Calculated properties

formula	method	interatomic distance from nitrogen to the iodine atom of the leaving ligand in the reactant [Å]	total Wiberg-Mayer bond order to the leaving ligand	relaxed force constant of the breaking bond [N/m]	Q_Bader(L), L = leaving ligand, reactant geometry [e]	vertical electronic dissociation energy (unrelaxed fragments) [kJ mol⁻¹]
gas-phase reaction NI2 → NI + I	PBE0-D3(BJ)	2.020	1.17	229	0.35	160